{"formula": "α-cristobalite SiO2(101) surface with 4.9 single silanol groups per nm²", "case": "band of the O-H stretch of OH bonded to Ru and Si (one mode per cell) at the reacting site after the step O-Ru(C5H5)* + H2O → O-Ru(OH)* + CpH (earlier: RuCp2 binds at O-H and loses Cp as CpH), 1.6 nm² per periodic cell", "xc": "r2SCAN+rVV10", "remark": "such values missed their lab check in r2SCAN+rVV10; the product may have lower forms", "harmonic wavenumber [cm-1]": 3691, "anharmonic wavenumber (Morse estimate) [cm-1]": 3495, "harmonic wavenumber with D in place of H [cm-1]": 2688}